Calculated properties

* Be2Sn3Se3S3Cl4 (P-1), no spin: r2SCAN mean atomic volume 30.0 Å3/atom